DFT results

When Li2YBiI6 in P21/m is calculated with r²SCAN+D4, the computed electronic band gap is 1.19 eV.

When NaFeS2 in I-42d is calculated with r2SCAN, the computed electronic band gap is 1.28 eV.

We ran HSE06 on TlBe2(BO3)F2 in R32 and found that its computed electronic band gap is 5.44 eV.

We ran HSE06 on CsNaSiF6 in F-43m and found that its computed electronic band gap is 9.34 eV.

When PbHfS3 in Pnma is calculated with HSE06, the computed electronic band gap is 2.02 eV.

When ZrFe4Al8 in I4/mmm (without spin polarization) is calculated with r2SCAN, the computed electronic band gap is 0.00 eV.

We ran HSE06 on InGa2Al2Sb5 in C2 and found that its computed electronic band gap is 1.23 eV.

We ran HSE06 on SrIn2P2 in P63/mmc and found that its computed electronic band gap is 0.97 eV.